First-principles data

Compound	Symmetry	System	Theory	Result	lab value
Zr2PdAl3	R-3m	-	PET-OMat-S (machine-learned potential)	wavenumber of the lowest-lying optical phonon at the Brillouin zone centre (negative if imaginary) 115.5 cm⁻¹	-
SrIn2PbCl6	R3	on the lattice of CaIn2PbCl6	PBEsol	wavenumber of the lowest-lying optical phonon at the Brillouin zone centre (negative if imaginary) 36.75 cm⁻¹; average high-frequency dielectric constant 3.933; directionally averaged long-wavelength refractive index 1.983; birefringence n∥ − n⊥ relative to the optic axis -0.044	-
SrCa2Al	P4/mmm	-	PBEsol	wavenumber of the lowest-lying optical phonon at the Brillouin zone centre (negative if imaginary) 65.74 cm⁻¹; ab-plane electron-phonon resistivity at 300 K 37.35 μΩ·cm; c-axis resistivity due to electron-phonon scattering at 300 K 26.84 μΩ·cm; λe-ph 0.348; conduction-electron mean free path at 300 K 5.472 nm	-
ordered GeS0.75Te0.25	R3m, no. 160	-	r2SCAN	wavenumber of the lowest-lying optical phonon at the Brillouin zone centre (negative if imaginary) 46.02 cm⁻¹	-
tricobalt nitride	P-6m2, no. 187	-	PBEsol	wavenumber of the lowest-lying optical phonon at the Brillouin zone centre (negative if imaginary) 138.4 cm⁻¹	-
BiYNa2O4	P2/m, no. 10	-	r2SCAN	wavenumber of the lowest-lying optical phonon at the Brillouin zone centre (negative if imaginary) 35.42 cm⁻¹; average high-frequency dielectric constant 4.183; directionally averaged long-wavelength refractive index 2.045	-
PbAg2SrGe	Imm2, no. 44	-	HSE06	wavenumber of the lowest-lying optical phonon at the Brillouin zone centre (negative if imaginary) 58.83 cm⁻¹	-
Ga4NSb3	Pmm2, no. 25	-	r2SCAN	wavenumber of the lowest-lying optical phonon at the Brillouin zone centre (negative if imaginary) -91.09 cm⁻¹	-
MgLaNi2Sb2	P-3m1	on the lattice of MgLaNi2As2	r2SCAN	wavenumber of the lowest-lying optical phonon at the Brillouin zone centre (negative if imaginary) 91.58 cm⁻¹	-
PbV3	Cmcm, no. 63	-	r2SCAN	wavenumber of the lowest-lying optical phonon at the Brillouin zone centre (negative if imaginary) -142.5 cm⁻¹	-
AgCu3	Cmmm, no. 65	-	PET-OMat-S (machine-learned potential)	wavenumber of the lowest-lying optical phonon at the Brillouin zone centre (negative if imaginary) 65.20 cm⁻¹	-
InGaSbP	P4/nmm	-	r2SCAN	wavenumber of the lowest-lying optical phonon at the Brillouin zone centre (negative if imaginary) 37.35 cm⁻¹	-
Pt2Ti2Ca	I4/mmm, no. 139	-	HSEsol	wavenumber of the lowest-lying optical phonon at the Brillouin zone centre (negative if imaginary) 114.0 cm⁻¹	-
ScZn2LiSe4	I-42m, no. 121	-	PBEsol0	wavenumber of the lowest-lying optical phonon at the Brillouin zone centre (negative if imaginary) 68.86 cm⁻¹	-
shcherbinaite (vanadium pentoxide)	-	+1% equibiaxial strain in (001), other strain components zero	PBEsol	wavenumber of the lowest-lying optical phonon at the Brillouin zone centre (negative if imaginary) 64.30 cm⁻¹; average high-frequency dielectric constant 5.452; directionally averaged long-wavelength refractive index 2.335	unstrained V2O5 (Pmmn): electronic permittivity = 4, refractive index = 2.42
NiSrSO6	P312, no. 149	-	LDA	wavenumber of the lowest-lying optical phonon at the Brillouin zone centre (negative if imaginary) 135.8 cm⁻¹	-